Crystal  System  Method  Remark  Result
the reaction Al(CH3)2Cl* → Al(CH3)Cl* + CH3* on Al-terminated RuAl(100) precovered with 14.9 Al per nm²  1.07 nm² cell  rev-vdW-DF2  this method missed its lab check on clean surfaces' barriers; the barrier may be too high, as the path starts above the reactants' lowest state; the layer is metastable; no saddle was found on the path  top of the proposed energy profile, referenced to the adsorbed reactant 0.31 eV; apparent barrier along the proposed path, referenced to the gas-phase reactant -0.89 eV; shift in the gas-referenced energy maximum of the proposed path relative to the clean surface 0.01 eV
hydrogen loss from adsorbed SiHCH3 (SiHCH3* → SiCH3* + H*) on the Ni/Si-terminated NiSi(010) slab with bulk axes b < a < c  -  rev-vdW-DF2  this method missed its lab check; no saddle was found on the path  top of the proposed energy profile, referenced to the adsorbed reactant 0.13 eV
the reaction AlH3(N(CH3)3)* → AlH3* + N(CH3)3* on Rh(111) precovered with 2.5 Me-amd per nm²  1.57 nm² cell, Me-amd: N,N'-dimethylacetamidinate  rev-vdW-DF2  this method missed its lab check on clean surfaces' barriers; it may split as it lands; no saddle, and the path may rise further  top of the proposed energy profile, referenced to the adsorbed reactant 1.13 eV
reaction of adsorbed Hf(NH)F3 to give adsorbed Hf(HF)NF2 on a slab of HfN(100) terminated by Hf/N  -  RPBE//rev-vdW-DF2  probably too high; no saddle, and the path may rise further; the top lies below the separated reactants or products  top of the proposed energy profile, referenced to the adsorbed reactant 2.77 eV